{"formula": "diamond cubic Si", "sg": "Fd-3m", "case": "Au on Si's site next to Se on Si's site, net spin 1 μB at charge 0 and 0 μB at charge -1", "xc": "DFT-HSE06", "ΔQ (0/-1) [amu^½ Å]": 2.25, "maximum atomic displacement between charge states 0 and -1 [Å]": 0.12}
{"formula": "reaction SiHCl₃* → SiHCl₂* + Cl* on Si-terminated tetragonal MoSi₂(112) precovered with 4.0 N(CH₃)₂ per nm²", "case": "1.24 nm² cell", "xc": "RPBE//rev-vdW-DF2", "remark": "the barrier may be too low, as DFT didn't follow the whole path", "activation barrier for the back reaction starting from separately adsorbed products [eV]": 0.42, "transition-state energy relative to the gas-phase reactant [eV]": 1.57}
{"formula": "bare Mo(110)", "case": "surface Mo atom (bonded to 10 Mo, and to Al of the adsorbate; level with the adsorbate-free surface's top heavy atom; one of 2 alike) beside reacted AlMeCl2 (split into CH3Al (on Mo) and 2 × Cl (on Mo)), coverage 0.89 per nm²", "xc": "r2SCAN+rVV10", "remark": "other products may be lower", "shortest Mo-Mo bond distance [Å]": 2.64, "d_max(Mo–Mo) [Å]": 3.23, "r(Mo_surf–Al_ads) [Å]": 2.59}
{"formula": "the gas-phase ligand exchange MoO2I2 + TiCl4 → MoO2ClI + TiCl3I", "xc": "ωB97M-V//ωB97X-D3(BJ)", "remark": "not checked against measurements", "singlet TS enthalpy at 298 K with respect to the isolated reactants (step 2 of 2) [kJ/mol]": 31.5}
{"formula": "m-HfO₂", "case": "titanium-indium pair (TiHf–InHf), charge 0, spin 1/2, about C1 symmetry, nucleus: O with 1 Ti at 2.05 Å, 1 Hf at 2.21 Å and 1 In at 2.34 Å, with the most spin", "xc": "PBEsol on HSE06 geometries", "remark": "a lower, rearranged state exists", "isotropic hyperfine parameter a for ¹⁷O [MHz]": -22.3, "axial component of the ¹⁷O hyperfine tensor, (A∥ − A_iso)/2 [MHz]": -82.1, "oxygen-17 quadrupole coupling constant (QCC) [MHz]": -8.28, "spin-up minus spin-down electron count in the atom's Voronoi cell [electrons]": 0.570}
{"formula": "clausthalite (PbSe)", "case": "substitutional manganese impurity at the lead site (MnPb), with the pure elements as reservoirs", "xc": "r2SCAN+rVV10 with HSE06 band edges", "remark": "not checked against measurements", "formation energy with the Fermi level at midgap [eV]": -0.17, "thermodynamically stable charge state at E_F = E_VBM + E_g/2 [e]": 0.00}
{"formula": "amorphous In-Ga-Zn-O (In:Ga:Zn = 1:4:1)", "case": "O atom (neighbours Ga at 1.84 Å (which has 4 O), Ga at 1.96 Å (5 O), In at 2.11 Å (5 O)), defect-free, quenched sample 3, 1 eV broadening, energy scale calibrated to ZnO's measured peak", "xc": "r2SCAN with a full core hole", "remark": "such values missed their lab check; a learned potential made the glass", "O K-edge absorption onset at a cross section of 0.25 Mb [eV]": 532.25, "O K-edge absorption centroid position in the 528–548 eV window [eV]": 538.66, "O K-edge NEXAFS peak position (1st of 3) [eV]": 533.9, "O K-edge absorption peak energy (2nd of 3 peaks) [eV]": 536.0, "photon energy at the 3rd of 3 O K-edge absorption maxima [eV]": 538.7}
{"formula": "amorphous In-Ga oxide (In:Ga = 1:2)", "case": "Ga atom (neighbours O at 1.85, 1.90, 2.04, 2.30 and 2.32 Å; H at 1.62 Å; nearest metal In at 2.96 Å; 1.62 Å from the defect) at interstitial H (charge -1; as H on metal; nearest metals Ga at 1.6 Å, In at 2.1 Å, Ga at 2.8 Å, Ga at 2.8 Å and Ga at 2.8 Å)", "xc": "r2SCAN ΔSCF", "remark": "not checked against measurements; a learned potential made the glass; usually not the lowest form at this charge; without the cell's charged background, about 0.2 eV higher per unit of positive charge", "Ga 2p XPS binding energy shift vs. the mean over Ga atoms in the defect-free film [eV]": -0.20}
{"formula": "parallel bilayer GaSe with AbbA BccB stacking", "case": "under a vertical pressure of 8 GPa, sites lettered from the bottom, anions in capitals", "xc": "rev-vdW-DF2", "remark": "not checked against measurements; sensitive to the choice of valence shells", "interlayer distance between facing atomic planes [Å]": 2.542}
{"formula": "SiH₂Br₂/ScSi(010) (Sc/Si-terminated, axis convention c < a < b)", "xc": "r2SCAN+rVV10//rev-vdW-DF2", "remark": "the same calculation in rev-vdW-DF2 missed its lab check; an adsorbate has partly split; some starts fell apart, so it may be short-lived", "adsorption energy E_ads (negative = bound) [eV]": -3.22, "reaction energy to form it from the gases HBr, SiH₄ and H₂ [eV]": -4.81}
{"formula": "ordered GeSe₀.₂₅S₀.₇₅", "sg": "P1̄, No. 2", "case": "interstitial ruthenium atom (Ruᵢ), an ordered alloy", "xc": "DFT-HSE06", "remark": "a lower state may be missing; this method missed its lab check", "q_max (stable charge states) [e]": 2, "lowest stable charge state [e]": -2}
{"formula": "hydroxylated (101) face of α-cristobalite SiO₂ with 4.9 OH nm⁻² present as single silanols", "case": "band of the Mo-O stretch of O bonded to Mo and Si (mixed with the Si-O stretch of O bonded to Mo and Si; one mode per cell) at the reacting site before the step O-MoCl4* + AlEt3 → O-MoEtCl3* + AlEt2Cl (earlier: MoCl5 binds at O-H and loses Cl as HCl), 1.6 nm² cell", "xc": "DFT-PBEsol", "remark": "such values missed their lab check in r2SCAN+rVV10", "ω_harm [cm⁻¹]": 949}
{"formula": "β-Si3N4(0001) with 6.0 NH2 and 6.0 NH per nm²", "case": "band of the rock of NH2 bonded to Si (the higher in wavenumber of 2 such; one mode per cell) at the reacting site after the step Ru(dmbd)(CO)3 → Ru(dmbd)(CO)2* + CO (dmbd = 2,3-dimethylbutadiene), 1.5 nm² cell", "xc": "DFT-PBEsol", "remark": "such values missed their lab check in r2SCAN+rVV10; the product may have lower forms; less sure, as it couples to atoms that were held", "ω_harm [cm⁻¹]": 876}
{"formula": "a single Ru adatom at a close-packed step of Pd(100)", "xc": "RPBE", "remark": "the same calculation in r2SCAN+rVV10 missed its lab check on metal adatoms; the adatom is metastable, as it's lower once it enters or rearranges the surface; the slab's magnetism may be an artefact", "adsorption energy at the base of the step, with respect to an isolated atom (negative means binding) [eV]": -4.440}
{"formula": "amorphous In-Ga-Zn-O (In:Ga:Zn = 2:1:3)", "case": "O atom (neighbours Zn at 2.06 Å (which has 6 O), In at 2.10 Å (5 O), Zn at 2.11 Å (5 O), In at 2.37 Å (6 O)), defect-free, quenched sample 2, 1 eV broadening, energy scale calibrated to ZnO's measured peak", "xc": "r2SCAN with a full core hole", "remark": "not checked against measurements; a learned potential made the glass", "oxygen K-edge photoabsorption cross section at peak 1 of 2 [Mb]": 0.89, "O K-edge XAS intensity at the top of peak 2 of 2 (as a cross section) [Mb]": 0.65}
{"formula": "bare monoclinic ZrO₂(001) slab", "case": "etch step Cl2(g) → Cl (on 1 O and 2 Zr) + Cl (on 1 Zr) (Cl2 breaking its Cl-Cl bond), 1.07 nm² cell", "xc": "r2SCAN+rVV10", "remark": "the molecule's bond ends only stretched, and its full parting wasn't followed; the surface is metastable, as it has a lower form", "calculated band gap of the thin slab with adsorbed products, including surface states [eV]": 3.35}
{"formula": "wurtzite ZnO co-doped with Li (16.7% of cation sites) and In (16.7% of cation sites)", "case": "stress-free, one quasi-random Zn32Li8In8O48 cell, uniform polarization reversal through the layered hexagonal structure", "xc": "r2SCAN+rVV10", "anion switching displacement relative to the cations (mean) [Å]": 1.133, "path-averaged Z* per anion [e]": -2.00}
{"formula": "Ge(111), with one H on each top Ge atom", "case": "ordered monolayer of the alkyne C10H18 (Ge-H* + R-C≡CH → Ge-CH=CHR*, R = octyl), 3.61 molecules per nm², 1 per cell", "xc": "optB88-vdW on rev-vdW-DF2 geometries", "remark": "this kind of calculation missed its lab check; such changes were mostly too negative", "Φ_coated − Φ_uncoated (step in E_vac at zero band bending) [eV]": -0.88}
{"formula": "amorphous In-Ga-Zn-O (In:Ga:Zn = 1:3:6)", "case": "Zn atom (bonded to 4 O; 2.48 Å from the defect) at interstitial H (charge -1; as H on metal; nearest metals Zn at 1.7 Å, Ga at 1.7 Å, Zn at 2.5 Å, Zn at 2.9 Å and Zn at 3.1 Å)", "xc": "HSE06 on r2SCAN geometries", "remark": "such values missed their lab check; a learned potential made the glass; usually not the lowest form at this charge", "C_Q (e²qQ/h) of ⁶⁷Zn [MHz]": 20.0}
{"formula": "EtOH adsorbed on AlN(0001), with OH on three in four of the top Al atoms and H2O on the rest", "case": "coverage 1.00 per nm², intact", "xc": "r2SCAN+rVV10", "remark": "the slab has an unscreened polarization field; the surface is metastable, as it has a lower form", "net atoms-in-molecules (Bader) charge on the adsorbate [e]": 0.00, "vacuum energy level shift on adsorption [eV]": -0.37}
{"formula": "saddle point for the gas-phase W(CH₃)₄(OH)₂ + H₂O → W(CH₃)₃(OH)₃ + CH₄ protonolysis reaction", "case": "singlet path", "xc": "ωB97X-D3(BJ)", "length of the breaking W–C bond [Å]": 2.45, "W–C Mayer BO (bond being broken)": 0.50, "length of the breaking H–O bond [Å]": 1.25, "H–O Mayer BO (bond being broken)": 0.45, "W···O separation in the nascent bond [Å]": 2.23, "forming-bond W-O Mayer BO": 0.48}
{"formula": "the aqueous equilibrium [Co(C2H7NO)(H2O)4]³⁺ ⇌ [Co(C2H6NO)(H2O)4]²⁺ + H⁺", "case": "ligand, in any protonation state: ethanolamine", "xc": "ωB97M-V/C-PCM//B3LYP-D4 with no outer waters and a literature proton hydration energy", "remark": "the same calculation in ωB97M-V/SMD missed its lab check", "pKa (25 °C)": -13.1}
{"formula": "4H-SiC", "case": "carbon-titanium pair (Cᵢ–Ti_Si), 4H polytype, charge -1, spin 1/2, on the quasi-cubic site of Si, about Cs symmetry, nucleus: C with 1 C at 1.38 Å, 2 Si at 1.80 to 1.81 Å and 1 Ti at 2.08 Å, 1.38 Å from the atom with the most spin", "xc": "r2SCAN on HSE06 geometries", "spin-up minus spin-down electron count in the atom's Voronoi cell [electrons]": 0.062}
{"formula": "amorphous In-Ga-Zn-O (In:Ga:Zn = 2:3:1)", "case": "O atom (bonded to 2 In and 1 Ga; 2.35 Å from the defect) at an O vacancy (charge 0; the missing O was bonded to 2 In, 1 Ga and 1 Zn; nearest metals Zn at 1.6 Å, Ga at 1.7 Å, In at 2.4 Å, In at 2.6 Å and In at 3.5 Å)", "xc": "HSE06 on r2SCAN geometries", "remark": "such values missed their lab check; a learned potential made the glass", "C_Q(¹⁷O) [MHz]": 5.49}
{"formula": "adsorbate-free InP(110)", "case": "reaction AsH3(g) → AsH2* + H* (dissociative adsorption; AsH2 goes to the In atom and H to the P atom) at two top atoms that face each other across a trough (bare In and bare P), 1.47 nm² cell", "xc": "RPBE//r2SCAN+rVV10", "remark": "not checked against measurements", "adsorption energy prior to reaction (negative values indicate binding) [eV]": -0.09, "E(product) − E(separated reactants) [eV]": -0.20}
{"formula": "corundum (Al₂O₃)", "case": "zirconium-germanium pair (ZrAl–GeAl), charge 0, atom: Zr with 6 O at 2.05 to 2.14 Å and 1 Ge at 2.55 Å, part of the defect", "xc": "HSE06 ΔSCF on r2SCAN geometries", "remark": "such values missed their lab check, which had only other elements", "ΔE_B(Zr 3d) relative to Zr_Al (q = +1) [eV]": -2.08}
{"formula": "the aqueous cleavage of the Ge-O bond of Ge(OH)3-OSiH3 (a cluster model of SiGe's oxide) by H3PO4", "case": "4 further explicit waters, etchant at 1 mol/L, an alternative to the lowest path found, associative path", "xc": "r2SCAN-D4/SMD//B3LYP-D4", "remark": "this method missed its lab check", "overall free-energy barrier ΔG‡ (25 °C, largest climb from the reactants or any earlier minimum) [kJ/mol]": 49.4}
{"formula": "bare wurtzite ZnO(10-10)", "case": "ordered monolayer of the carboxylic acid C12H25NO2 (R-COOH → RCOO* + H*, R = 11-aminoundecyl, H* on a surface anion), 2.98 molecules per nm², 1 per cell", "xc": "r2SCAN+rVV10 on rev-vdW-DF2 geometries", "remark": "this kind of calculation missed its lab check; such changes were mostly too negative", "Φ_coated − Φ_uncoated (step in E_vac at zero band bending) [eV]": -0.42}
{"formula": "step SiH₂I₂* → SiH₂I* + I* on O-precovered CsCl-type RuSi(110) (Ru/Si termination, 12.3 O nm⁻²)", "case": "0.97 nm² cell", "xc": "harmonic transition-state theory on optB88-vdW//rev-vdW-DF2", "remark": "the same calculation in rev-vdW-DF2 missed its lab check on clean surfaces' barriers; the surface itself rearranges; the layer rearranges into a lower form than its reference; it may split as it lands; the layer has a lower arrangement that the search missed; counts from the reactant's rearranged layer; the search may have missed a lower arrangement of the layer; may include a further rebuilding of the surface", "log10(k_1/s⁻¹), forward step, T = 200 °C": -3.2, "log10(k_1/s⁻¹), forward step, T = 300 °C": -0.3, "log10(k_1/s⁻¹), forward step, T = 400 °C": 1.6}
{"formula": "amorphous gallium-zinc oxide (1:2 Ga:Zn)", "case": "Ga atom (bonded to 4 O at 1.85 to 1.89 Å), defect-free, quenched sample 7", "xc": "r2SCAN with semicore states", "remark": "such values missed their lab check; a learned potential made the glass; the sign means little, as η is near 1", "quadrupole interaction constant C_Q of the ⁷¹Ga nucleus [MHz]": -11.8}
{"formula": "InGaZnO₄", "sg": "P2/m, No. 10", "case": "vacancy-aluminum pair (VIn–AlZn), with its cations ordered, on the In site with 6 O neighbours at a mean 2.19 Å, net spin 1 μB at charge +1 and 2 μB at charge 0, in a metastable form at charge +1", "xc": "DFT-HSE06", "remark": "the same atoms are lower as another defect; may be a broken-symmetry spin state; one charge is never the lowest (negative U); the spin is unsure; the carrier changes its orbital on the way; such barriers missed their lab check, and real ones can be far lower", "classical h⁺ capture barrier (CCD curve crossing, q_initial = 0) [eV]": 0.10}
{"formula": "dissociation of adsorbed CH₃OH into CH₃O* and H* on Al-terminated Ni₂Al₃(101̄1)", "xc": "harmonic transition-state theory on rev-vdW-DF2", "remark": "this method missed its lab check on barriers", "log10(k_1/s⁻¹), forward step, T = 200 °C": 11.6, "log10(k_1/s⁻¹), forward step, T = 300 °C": 11.8, "log10(k_1/s⁻¹), forward step, T = 400 °C": 12.0, "base-10 logarithm of the per-site reverse rate constant in s⁻¹ at 300 °C and unit coverages": -1.7, "common logarithm of the reaction probability per molecule striking the surface from the gas at 300 °C": 0.0}